First-principles data

Compound  Space group  Case  Method  Remark  Result
EuOBr  P4/nmm, No. 129  -  r2SCAN+SOC  -  calculated band gap 0.00 eV
VAgK2S4(010) surface  Fddd, No. 70  16.1 Å thick  HISS  -  calculated band gap 2.12 eV
Ti2NbTeSe5  Cm, No. 8  -  r2SCAN+SOC  doubtful: it includes the strain energy of another functional's geometry  energy of mixing from NbTi2Te6 and NbTi2Se6 in the C2/m structure 2.870 meV/atom
Mn5FeNi4  P4/m  neutral Fe-on-Mn antisite (8-fold site), 30-atom cell  N12  -  net spin moment of the cell 62.8 μB; largest spin moment on one atom 3.447 μB
AgP3O8(110) surface  C2/m, No. 12  8.2 Å thick  HISS  -  electron affinity 2.17 eV
Au3Sn4  C2/m  (100) surface, 11.3 Å film  WC  -  work function 4.24 eV
Cu3Ni7  C2/m, No. 12  -  GGA-PBEsol  without LO-TO splitting  highest zone-center phonon 296 cm⁻¹
Zn2CaBaGe2(11-20) surface  P-3m1, No. 164  4.3 Å thick  r²SCAN  -  work function 2.89 eV
TiTaSi2  -  slab cut parallel to the (11-20) plane, thickness ≈ 7 Å, indexed as {110} in the underlying cubic cell  GGA-PBEsol  -  lattice constant a 6.178 Å; lattice constant b 6.250 Å; mean distance to the nearest neighbour 2.488 Å; height between the outermost atoms 5.902 Å
Ru3Nb  -  slab cut parallel to the (0001) plane, thickness ~9 Å, Co replacing the outermost Ru atoms  r²SCAN  -  spin polarisation near the Fermi level -15.82 %; largest spin moment on one atom 1.860 μB
GaIn3As2Sb2(100) surface  C2/m, No. 12  13.4 Å thick  GGA-PBEsol  -  work function 4.03 eV
V4Ni2P3  -  (010) film, about 10 Å thick ({10-10} on the underlying hexagonal axes), with Ta for the outermost V  HSE06  -  density of states within about 0.2 eV of the Fermi level 0.459 states/eV per atom
Al2Ga3InMn6  Cm, No. 8  -  r²SCAN  -  formation energy -0.18 eV per atom
ZnCa(11-20) surface  R-3m, No. 166  6.5 Å thick  HSE06  -  density of states within about 0.2 eV of the Fermi level 0.679 states/eV per atom
YScTi2V2Ir4  C222  -  HSE12s  -  calculated band gap 0.00 eV
Au4Cu  I4/mmm  Pt substituting for Au (next to 8 Au and 4 Cu), 1 in 20  PET-OMAD-S (machine-learned potential)  -  substitution energy -0.07 eV
Au9Ti  C2/m, No. 12  Pd_Au (site 2 of 5), 1 of 27 replaced  GGA-PBEsol  -  substitution energy -0.41 eV
AlOsMoLi(110) surface  F-43m, No. 216  6.4 Å thick  PBEsol+DMFT  -  largest lasting moment of a d shell in the paramagnet 0.261 μB; largest instantaneous moment of a d shell 1.813 μB; mass enhancement of the quasiparticles 1.092
AlGaBAs3  Cm, No. 8  neutral V_As (site 2 of 3), 36-site supercell  r²SCAN  -  largest shift of a host atom 0.479 Å
HfFeF6  Fm-3m, No. 225  In_Hf, 1 of 4 replaced  MS-PBEl  doubtful: it includes the strain energy of another functional's geometry  substitution energy 4.40 eV
SnSi3C2Ge2  P3m1  -  GGA-PBEsol  -  density of states within about 0.4 eV of the Fermi level 0.129 states/eV per atom
CoAgCu3  I4mm  -  PBEsol+DMFT  -  largest lasting moment of a d shell in the paramagnet 1.296 μB; largest instantaneous moment of a d shell 1.709 μB
Al3Zn(010) surface  C2/m, No. 12  4.2 Å thick  r²SCAN  -  density of states within about 0.2 eV of the Fermi level 0.382 states/eV per atom
Zn3AuPt2(110) surface  P4/mmm, No. 123  6.0 Å thick  HSE06  -  calculated band gap 0.00 eV
Sr4Rb3CsSb4  I4mm, No. 107  -  HSE06  -  transverse speed of sound in a polycrystal 1.388 km/s; elastic Debye temperature 128.3 K
TlI3  Pnma  (010) surface, 12.4 Å film  GGA-PBEsol  -  ionization energy 5.94 eV
GaIr3Sc2  P-3m1, No. 164  -  GGA-PBEsol  -  density of states within about 0.4 eV of the Fermi level 0.208 states/eV per atom
LaCs3I6  P42/m, No. 84  Sr_La, 1 of 4 replaced  GGA-PBEsol  -  net spin moment of the cell 0.979 μB; largest spin moment on one atom 0.124 μB
TiSnS4  P2221  -  GGA-PBEsol  -  calculated widest gap near the Fermi level 1.355 eV; calculated gap between filled and empty levels 1.355 eV
Co2RhLa6(11-20) surface  P-31m, No. 162  7.0 Å thick  HSE06  doubtful: it includes the strain energy of another functional's geometry  surface energy 0.85 J/m²
SnRh2Ba(10-10) surface  P63/mmc, No. 194  11.8 Å thick  GGA-PBEsol  -  work function 3.23 eV
BeRbF3(001) surface  P212121, No. 19  12.5 Å thick  SCAN+rVV10  -  calculated band gap 7.20 eV